Simulation summary

| Compound | Space group | Method | Debye temperature ΘD from the average sound velocity [K] |
|---|---|---|---|
| Ca2CuAu intermetallic | Cmmm | HSE | 200.6 |